First-principles data

* Mg diffusion along the Ir(111)/Ti-terminated TiN(111) coincidence interface, commensurate 16:13 interface supercell, rotated 13.9°, TiN strained 0.8%/0.8%: DFT (r2SCAN) (remark: this method missed its lab check; an idealized interface; metastable, as the host can rebuild around the defect) E(Mg_Ir + V_Ir pair) − E(most stable Mg state there) 1.29 eV